DFT results

Calculations on V2ZnC (P63/mmc) with r2SCAN meta-GGA yield a formation energy from the elements of -0.43 eV atom⁻¹. With r2SCAN+rVV10, we obtain for Gd2Te5 (Cmcm) a volumetric mass density of 7.57 g/cm^3, an energy above the lowest-energy combination of other phases of -2 meV atom⁻¹, a cohesive energy per atom of 4.24 eV atom⁻¹ and a D(E<sub>F</sub>) of 0.17 per eV per atom. With r2SCAN meta-GGA, we obtain for orthorhombic Mo<sub>12</sub>NiSi<sub>3</sub> (Pmmm, no. 47) a V/N of 14.5 Å³ per atom. With r2SCANh, we obtain for tetragonal Sr<sub>20</sub>Au<sub>7</sub>AlO<sub>32</sub> (I-42m, no. 121) a V/N of 14.8 Å³ per atom. Calculations on cubic ordered Hg<sub>0.75</sub>Zn<sub>0.25</sub>S (100) (P-43m, no. 215) with r2SCAN+rVV10 yield an ionization potential of 5.78 eV. Calculations on MnPt4Zn3 (I4/mmm) with r2SCAN meta-GGA yield a formation energy from the elements of -0.66 eV atom⁻¹. Calculations on orthorhombic ZrTi<sub>2</sub>S (Cmcm, no. 63) with r2SCAN meta-GGA yield a magnetic moment of 0.00 μB per atom. With r2SCAN meta-GGA, we obtain for NiAs-type CuSn a volumetric mass density of 8.14 g/cm^3, an energy above the lowest-energy combination of other phases of 11 meV atom⁻¹, a cohesive energy per atom of 3.57 eV atom⁻¹ and a D(E<sub>F</sub>) of 0.31 per eV per atom. With RPBE, we obtain for cubic Zr<sub>4</sub>CN<sub>3</sub> (100) (Pm-3m, no. 221) (slab: large) a RPBE adsorption energy of H of 0.02 eV, a RPBE adsorption energy of N of -0.23 eV and a ΔE_H* − ΔE_N* (RPBE) of 0.254 eV. With r2SCAN+rVV10, we obtain for the (110) surface of C6H18B10O2 (P-1) a surface energy per unit area of 0.12 J/m^2. With r2SCAN meta-GGA, we obtain for orthorhombic PtGe<sub>2</sub> (Pnnm, no. 58) a surface energy of the most stable facet and termination of 0.82 J/m^2 and a work function Φ for the most stable facet and termination of 4.56 eV. Calculations on orthorhombic HoRh<sub>4</sub>Si<sub>2</sub> (410) (Pnma, no. 62) with r2SCAN meta-GGA (remark: on (410), next to Ho and Rh) yield a dissociation barrier of adsorbed N<sub>2</sub> (r2SCAN) of 2.21 eV, a dissociative adsorption barrier of gas-phase N<sub>2</sub> (r2SCAN) of 1.21 eV, a r²SCAN co-adsorption energy of adjacent N<sub>2</sub> fragments of -0.17 eV and an E<sub>TS</sub>(N<sub>2</sub> dissociation, r²SCAN) of 1.208 eV. Calculations on orthorhombic Ti<sub>2</sub>PtN (010) (Cmcm, no. 63) with r2SCAN meta-GGA yield a WF of 4.67 eV. Calculations on Ba2GeN (P21/c) with HSE06 hybrid DFT yield a computed E<sub>g</sub>^dir of 0.51 eV. With r2SCAN meta-GGA, we obtain for Ti8C3N2 (R-3m) a modulus of elasticity in shear of 110 GPa and a Young's modulus of elasticity of 276 GPa. With r2SCAN meta-GGA, we obtain for tetragonal BaMg<sub>4</sub>Ge<sub>2</sub> (P4<sub>2</sub>/mnm, no. 136) a lowest energy change on exchanging the positions of two dissimilar atoms of 1.90 eV. Calculations on orthorhombic Sn<sub>2</sub>Nb<sub>2</sub>O<sub>7</sub> (010) (Cmc2<sub>1</sub>, no. 36) with HSE06, as a correction to r2SCAN (remark: the crystal distorts in a learned potential) yield a depth of the HSE06 conduction band minimum below the vacuum level of 3.94 eV and an ionization energy of the lowest-energy surface (HSE06) of 6.35 eV. Calculations on trigonal Ca<sub>7</sub>HgTa<sub>32</sub>O<sub>88</sub> (P312, no. 149) with r2SCAN meta-GGA yield a formation energy from the elements of -3.16 eV atom⁻¹. With derived from HSE06, and from the study of self-trapping (r2SCAN+rVV10, with the carrier's self-interaction removed), with any spin-orbit correction, we obtain for monoclinic C<sub>12</sub>N<sub>2</sub>F<sub>10</sub> (C2/c, no. 15) a computed bandgap with any SOC correction, minus the depth of the hole polaron level of 1.43 eV. Calculations on triclinic OsBe<sub>7</sub>Ge<sub>8</sub>As<sub>16</sub> (01-1) (P1, no. 1) with r2SCAN meta-GGA yield a surface energy per unit area of 0.76 J/m^2. Calculations on CaSc8In23 (P4/mmm) with r2SCAN meta-GGA yield a bulk modulus of 62 GPa. Calculations on the (100) surface of TlF (Pbcm) with DD-RSH-CAM, as a correction to r2SCAN+rVV10 yield a depth of the valence band maximum below the vacuum level from DD-RSH-CAM of 6.39 eV and a depth of the DD-RSH-CAM conduction band minimum below the vacuum level of 2.13 eV. Calculations on L21 Ru<sub>2</sub>TiGa with r2SCAN meta-GGA yield a volumetric mass density of 9.54 g/cm^3, an energy above the lowest-energy combination of other phases of -15 meV atom⁻¹, a cohesive energy per atom of 5.70 eV atom⁻¹ and a D(E<sub>F</sub>) of 0.79 per eV per atom. With r2SCAN meta-GGA, we obtain for rhombohedral Ca<sub>3</sub>Ni<sub>6</sub>SiB<sub>2</sub> (0001) (R-3m, no. 166) (remark: on (0001), next to Ca and Si) a r²SCAN co-adsorption energy of adjacent H<sub>2</sub>S fragments of -1.47 eV. Calculations on rock salt PbPo with HSE06 with spin-orbit coupling yield a HSE06+SOC band gap of 0.00 eV and an E<sub>inv</sub> (HSE06, negative for inverted bands) of -0.51 eV. Calculations on tetragonal ZrTaRu<sub>2</sub> (001) (P4/mmm, no. 123) with r2SCAN meta-GGA yield a WF of 2.47 eV. With r2SCAN meta-GGA, we obtain for the neutral Zn vacancy in cubic PtZn<sub>2</sub>Al (F-43m, no. 216) (Zn-rich) a defect formation energy of -1.72 eV. Calculations on rhombohedral AlGeTe (R-3m, no. 166) with vdW-DF-cx yield a V/N of 27.9 Å³ per atom. With r2SCAN+rVV10, we obtain for Li3CeBi2 (P-3m1) a maximum local moment m<sub>max</sub> of 1.08 μ_B, a magnetization of 0.00 T and an E(lowest non-FM order) − E(FM) of -4 meV per magnetic atom. Calculations on Sc2TiCo5B2 (P4/mbm) with r2SCAN meta-GGA yield a volumetric mass density of 6.61 g/cm^3, an energy above the lowest-energy combination of other phases of 28 meV atom⁻¹, a cohesive energy per atom of 5.35 eV atom⁻¹ and a D(E<sub>F</sub>) of 0.22 per eV per atom. Calculations on Zn32Ta15NbO72 (P3) with HSE06 hybrid DFT yield a computed SOC-corrected band gap of 4.73 eV. Calculations on monoclinic Ba<sub>8</sub>SrAu<sub>4</sub>ReO<sub>16</sub> (Pm, no. 6) with r2SCAN meta-GGA yield a formation energy from the elements of -2.10 eV atom⁻¹.